{"compound": "GaBP₂", "space_group": "P3m1", "system": "under uniaxial strain of +2% in the [11̄00] direction, other dimensions fixed", "method": "PET-OMAD-S (machine-learned potential)", "E(ε) − E(0) [meV atom⁻¹]": 3.452, "applied uniaxial stress (σ > 0 for tension) [GPa]": 3.578}
{"compound": "Mg2PbSiSb4", "space_group": "I-4", "system": "+1.6% biaxial strain in the (001) plane", "method": "r2SCAN meta-GGA", "E(ε) − E(0) [meV atom⁻¹]": 2.599, "average in-plane stress (σxx + σyy)/2 (tensile > 0) [GPa]": 0.771}
{"compound": "RbHS", "space_group": "P2₁/m", "system": "(010) plane strained biaxially by -0.75%", "method": "DFT (PBEsol)", "E(ε) − E(0) [meV atom⁻¹]": 0.194, "average in-plane stress (σxx + σyy)/2 (tensile > 0) [GPa]": -0.162}
{"compound": "rutile SnO2", "space_group": "P42/mnm", "system": "-2% biaxial strain in the (110) plane", "method": "PET-OMat-S+D3(BJ) (machine-learned potential)", "E(ε) − E(0) [meV atom⁻¹]": 15.99, "average in-plane stress (σxx + σyy)/2 (tensile > 0) [GPa]": -10.76}
{"compound": "In₂NP", "space_group": "P3m1", "system": "(0001) plane strained biaxially by +0.75%", "method": "HSE06 hybrid DFT", "E(ε) − E(0) [meV atom⁻¹]": 1.131, "average in-plane stress (σxx + σyy)/2 (tensile > 0) [GPa]": 1.210}
{"compound": "BaGa", "space_group": "R3̄m", "system": "under uniaxial strain of +3% in the [112̄0] direction, other dimensions fixed", "method": "DFT (PBEsol)", "E(ε) − E(0) [meV atom⁻¹]": 5.915, "applied uniaxial stress (σ > 0 for tension) [GPa]": 1.629}
{"compound": "geikielite (MgTiO₃)", "system": "(112̄0) plane strained biaxially by +1%", "method": "rigid-ion Morse (force field)", "E(ε) − E(0) [meV atom⁻¹]": 1.980, "average in-plane stress (σxx + σyy)/2 (tensile > 0) [GPa]": 2.959}
{"compound": "Al5As2P3", "space_group": "R3m", "system": "+1.5% biaxial strain in the (0001) plane", "method": "r2SCAN+D4", "E(ε) − E(0) [meV atom⁻¹]": 5.592, "average in-plane stress (σxx + σyy)/2 (tensile > 0) [GPa]": 2.749}
{"compound": "InAl2NAs2", "space_group": "P3m1", "system": "-0.5% biaxial strain in the (0001) plane", "method": "DFT (PBEsol)", "E(ε) − E(0) [meV atom⁻¹]": 0.573, "average in-plane stress (σxx + σyy)/2 (tensile > 0) [GPa]": -0.869}
{"compound": "InGeGaTe₃", "space_group": "I4mm", "system": "(100) plane strained biaxially by +2%", "method": "SCAN+rVV10", "E(ε) − E(0) [meV atom⁻¹]": 3.518, "average in-plane stress (σxx + σyy)/2 (tensile > 0) [GPa]": 1.220}
{"compound": "Zn₄OTe₃", "space_group": "P4̄3m", "system": "(001) plane strained biaxially by +1.5%", "method": "HSE06 hybrid DFT", "E(ε) − E(0) [meV atom⁻¹]": 2.536, "average in-plane stress (σxx + σyy)/2 (tensile > 0) [GPa]": 1.123}
{"compound": "In₂Ti₂O₇", "space_group": "C2/m", "system": "(001) plane strained biaxially by -3%", "method": "optB88-vdW", "E(ε) − E(0) [meV atom⁻¹]": 15.54, "average in-plane stress (σxx + σyy)/2 (tensile > 0) [GPa]": -6.020}